Computed values

SnY2N (R-3m), (11-20)-oriented surface, 7.0 Å thick layer; PBEsol; density of electronic states g(E) within roughly 0.2 eV on either side of the Fermi level: 0.584 states/eV per atom
Pt4Pd3 (Immm), (100) surface, 6.9 Å film; PBEsol; work function: 4.98 eV
Al2InSc3N6 (C2/m); HSE06; calculated largest Eg near the Fermi energy: 2.444 eV; calculated HOMO-LUMO gap: 2.444 eV
SnNi5Ge (P4/mmm), Si substitutional on Ge, substituted fraction x = 1/4; optB88-vdW (remark: doubtful: the average over energy may be far from the value at the Fermi level itself, and can even change the other way); density of electronic states g(E) within roughly 0.4 eV on either side of the Fermi level: 0.457 states/eV per atom
Al3ZnAg4Sr2 (P-4m2), neutral Sr vacancy, 40-atom supercell, referenced to the pure elements; r2SCAN+SOC (remark: doubtful: it includes the strain energy of another functional's geometry); formation energy: 3.24 eV
zirconium trisulfide (P21/m), Te substitutional on Zr, substituted fraction x = 1/8; vdW-DF3-opt1; substitution energy E_sub: 6.09 eV
cubic indium germanate, Cu substitutional on Ge, substituted fraction x = 1/8; SCAN0; calculated HOMO-LUMO gap: 1.953 eV; total spin moment per cell: 1 μ_B; largest atomic spin magnetic moment: 0.667 μ_B
Bi2SSe2 (C2/m); rVV10; bulk modulus: 38 GPa
SnZrHfSe6 (R3), nanosheet, 2 layers thick; HSE06+D3; calculated Eg (direct): 1.333 eV
NbZrO4 (C2/m); r2SCAN; volume: 14.0 Å³/atom
Cu3Pd7 (C2/m), neutral O at an interstitial site, 30-atom host supercell, Pd-rich regime; HSE06 (remark: doubtful: it includes the strain energy of another functional's geometry); formation energy: 1.42 eV
Pd5LaP (P4/mmm); r2SCAN+SOC; density of electronic states g(E) within roughly 0.4 eV on either side of the Fermi level: 0.364 states/eV per atom